Computed values

| compound | space group | system | method | specific surface energy [J m-2] |
|---|---|---|---|---|
| AlS | R3m | (0001)-oriented surface | DFT-r2SCAN | 0.0 |